Calculated properties

At the r2SCAN level, hexagonal BeO (beryllium oxide) (space group P6_3mc) (B4 structure, fully relaxed (pure) shear in the (0001)[2-1-10] system) shows a true (Cauchy) shear stress when sheared by 1.4% of 2.05 GPa, a true (Cauchy) shear stress when sheared by 3.5% of 5.09 GPa, a true (Cauchy) shear stress when sheared by 7% of 9.98 GPa, a true (Cauchy) shear stress when sheared by 10.5% of 14.5 GPa, a true (Cauchy) shear stress when sheared by 14% of 18.4 GPa and a true (Cauchy) shear stress when sheared by 17.5% of 21.7 GPa.
At the r2SCAN level, cubic ZnSe (zinc selenide) (space group F-43m) (pure shear stress on the (111) plane in the [11-2] direction) shows a true (Cauchy) shear stress when sheared by 1.4% of 0.31 GPa, a true (Cauchy) shear stress when sheared by 3.5% of 0.76 GPa, a true (Cauchy) shear stress when sheared by 7% of 1.41 GPa, a true (Cauchy) shear stress when sheared by 10.5% of 1.98 GPa, a true (Cauchy) shear stress when sheared by 14% of 2.45 GPa and a true (Cauchy) shear stress when sheared by 17.5% of 2.85 GPa.
At the RPBE level, hexagonal WC (tungsten carbide) (space group P-6m2) (structure type WC, shear plane (11-22), shear direction [11-2-3], other σ_ij = 0) shows a true (Cauchy) shear stress when sheared by 1.4% of 4.20 GPa, a true (Cauchy) shear stress when sheared by 3.5% of 10.3 GPa, a true (Cauchy) shear stress when sheared by 7% of 19.9 GPa, a true (Cauchy) shear stress when sheared by 10.5% of 28.7 GPa, a true (Cauchy) shear stress when sheared by 14% of 36.4 GPa and a true (Cauchy) shear stress when sheared by 17.5% of 43.1 GPa.
At the PBEsol level, an ordered substitutional alloy with O occupying 1/16 of the Ge sites in Ge (germanium) (space group Fd-3m) ((111)[11-2] shear deformation of neutral Imm2-Ge15O, remaining stresses relaxed to zero) (remark: the cell distorts with no load, and only one orientation of that was followed) shows a true (Cauchy) shear stress when sheared by 21% of 3.47 GPa, a true (Cauchy) shear stress when sheared by 22.8% of 3.38 GPa and a true (Cauchy) shear stress when sheared by 24.5% of 2.65 GPa.
At the r2SCAN level, MgAl2O4 (space group Fd-3m) (spinel structure, in shear on (111) along [11-2], other stresses relaxed) (remark: past the first instability in r2SCAN) shows a true (Cauchy) shear stress when sheared by 35% of 15.8 GPa, a true (Cauchy) shear stress when sheared by 38.5% of 18.4 GPa, a true (Cauchy) shear stress when sheared by 42% of 21.1 GPa, a true (Cauchy) shear stress when sheared by 45.5% of 23.5 GPa, a true (Cauchy) shear stress when sheared by 49% of 25.0 GPa and a true (Cauchy) shear stress when sheared by 50.7% of 24.9 GPa.
According to RPBE, ZrN (space group Fm-3m) (under a constant hydrostatic tension of 2 GPa, in shear on (110) along [1-10], other stresses relaxed, stress and strain counted from the hydrostatic state) has a true (Cauchy) shear stress when sheared by 1.4% of 2.50 GPa, a true (Cauchy) shear stress when sheared by 3.5% of 6.28 GPa, a true (Cauchy) shear stress when sheared by 7% of 12.4 GPa and a true (Cauchy) shear stress when sheared by 10.5% of 17.5 GPa.